Simulation summary

Crystal & Space group & Method & Tuned fraction of short-range exact exchange [%] & WF spread Ω for the orbital used to tune the hybrid [Å²] \\
\hline
zinc-blende CdS & F-43m, #216 & an optimally tuned hybrid (PBE-based) & 29.6 & 2.86 \\
pyrochlore Y2Zr2O7 & - & an optimally tuned hybrid (PBE-based) & 26.0 & 1.16 \\
yttrium copper scandium oxide (YCu2ScO4) & R-3m, #166 & an optimally tuned hybrid (PBE-based) & 29.6 & 0.86 \\
K2Hf3O6(O2) & P21/m, #11 & an optimally tuned hybrid (PBE-based) & 38.8 & 1.86 \\
10H-ZnS & - & an optimally tuned hybrid (PBE-based) & 34.5 & 2.03 \\
cesium silver telluride (CsAgTe) & P63/mmc, #194 & an optimally tuned hybrid (PBE-based) & 38.4 & 3.75 \\
TlCu3In6SiTe13 & P1, #1 & an optimally tuned hybrid (PBE-based) & 31.5 & 3.24 \\
NH4In4IBr4 & P-4, #81 & an optimally tuned hybrid (PBE-based) & 41.0 & 2.53 \\